Computed values

| compound | symmetry | case | functional | remark | result |
|---|---|---|---|---|---|
| amorphous Al0.9Zr0.1O1.33N0.15 on GaN | - | - | r2SCAN | a learned potential made the glass | insulator mass density ρ 3.361 g/cm3; ion-clamped dielectric constant of the insulator 3.126 |
| Co2 Y1 Zn10 | No. 69 | - | r2SCAN + SOC | - | anisotropy constant K 0.097 MJ/m³; E_MCA 0.057 meV per magnetic atom |
| Sb(0001) on ZrC(110) (rock salt structure) | - | - | r2SCAN+rVV10 | - | ideal work of separation (W_sep) 1.61 J/m2; W_adh (upper limit 2 × metal surface energy) 0.60 J/m2; equilibrium contact angle 0 deg |
| botallackite (dicopper chloride trihydroxide) | - | 300 K | r2SCAN+rVV10 | - | median group velocity of heat-carrying phonons along the direction of highest thermal conductivity 2.4 km/s; median τ_ph (heat carriers, highest-κ direction) 5.1 ps |
| BiAlO3 (11-20)/Ta2O5 (100) heterojunction | - | - | r2SCAN+rVV10 with HSE06 band edges | - | conduction band offset ΔE_c (positive if lower in Ta2O5) -0.49 eV |
| strontium diazide | No. 70 | 300 K | r2SCAN | - | κ_lat 2.5 W m⁻¹ K⁻¹; lattice thermal conductivity κ_l in the absence of isotopic disorder 2.5 W m⁻¹ K⁻¹; κ_L at 100 nm grain size 2.1 W m⁻¹ K⁻¹; phononic thermal diffusivity 1.3 mm²/s; heat-capacity-weighted anharmonic linewidth (% of frequency) 2.7 |
| Y3CoAlS7 | P63 | (11-20) surface, ending in Y over YS, from the bulk band edges | HSE06 | - | conduction band minimum below the vacuum level 2.53 eV |
| Ag1 Ir1 Zn2 | No. 123 | - | r2SCAN | - | principal component of the electric field gradient at the iridium site -13.7 ×10²¹ V/m²; asymmetry parameter of the electric field gradient at Ir 0.00; Ir quadrupolar coupling constant C_Q (absolute value) 271 MHz; Ir NQR frequency ν_NQR (highest line) 135 MHz |
| Ag1 Br6 Cs1 Os1 | No. 149 | - | r2SCAN+rVV10 | - | Bader volume averaged over Cs sites 39.7 Å3; Bader volume averaged over Ag sites 20.0 Å3; Bader volume averaged over Os sites 15.5 Å3; Bader volume averaged over Br sites 36.4 Å3 |
| ZrNb2Fe9 | R-3m | - | r2SCAN + SOC | - | anisotropy constant K 0.24 MJ/m³; E_MCA 0.027 meV per magnetic atom; anisotropy field B_a 0.46 T; magnetic hardness parameter 0.41; theoretical maximum energy product 315 kJ/m³ |
| ordered Hf0.5Zr0.5O2 | No. 65 | Ti replacing Zr | DD-RSH-CAM | this method failed its lab check on such levels | (1−/2−) level's depth below the conduction band minimum 0.61 eV |
| NaPr2IrO6 | P21/c | - | r2SCAN | - | Ir quadrupolar coupling constant C_Q (absolute value) 565 MHz; Ir NQR frequency ν_NQR (highest line) 284 MHz |